DFT results

* MoB4 (space group P6_3/mmc, #194): GGA-PBEsol electronic density of states near the Fermi level (within about 0.2 eV) 0.131 states/eV per atom
* Bi4O7 (space group P-1, #2), -1% equibiaxial strain in (001): GGA-PBEsol (remark: doubtful) low-frequency dielectric constant 37.5
* V5Ru (space group Cmmm, #65), +1.5% equibiaxial strain in (100): SG4 electronic density of states near the Fermi level (within about 0.2 eV) 1.000 states/eV per atom, E_strain 4.881 meV atom⁻¹, average in-plane stress (tensile positive) 3.966 GPa
* CoNiCd2 (space group P4/mmm, #123): PET-OMat-S (machine-learned potential) elastic stiffness c44 70.63 GPa, Poisson's ratio (Voigt–Reuss–Hill average) 0.352, aggregate compressional wave velocity VP 4.046 km s⁻¹, polycrystalline shear wave velocity 1.935 km s⁻¹, elastic Debye temperature θD 260.8 K